First-principles data

With PET-OMat-S (machine-learned potential), we obtain for a neutral Ge vacancy (5-fold site) in Fe2Ge3 (space group P-4c2) (40-atom cell, Ge-rich) a formation enthalpy of 2.15 eV.